Computed values

Within r2SCAN, LaCuC<sub>2</sub> (Cmcm) is found to have an atomic volume of 14.1 Å^3/atom.

Within AM05, Mg<sub>4</sub>ZnO<sub>5</sub> (R-3m) (under 6 GPa pressure) is found to have an atomic volume of 9.3 Å^3/atom.

InGa<sub>3</sub>N<sub>3</sub>As (P3m1) was studied in PET-OMAD-S (machine-learned potential), where its atomic volume equals 14.8 Å^3/atom.

YPtSn (P63mc) was studied in optB86b-vdW, where its atomic volume equals 21.9 Å^3/atom.

Within PBEsol, Ta<sub>8</sub>Co<sub>2</sub>SiGe (P422) is found to have an atomic volume of 15.6 Å^3/atom.

Within r²SCAN-L, CaGe<sub>2</sub>Ir<sub>2</sub> (I4/mmm) is found to have an atomic volume of 18.9 Å^3/atom.

MgCd<sub>5</sub>Ir<sub>4</sub>Ag<sub>2</sub> (I4/mmm) was studied in SevenNet-0 (machine-learned potential) (remark: doubtful: it relaxed to a cell whose proportions differ from the given one's by over 8%), where its atomic volume equals 17.7 Å^3/atom.

WCo<sub>2</sub>Ni (I4/mmm) was studied in HISS, where its atomic volume equals 11.1 Å^3/atom.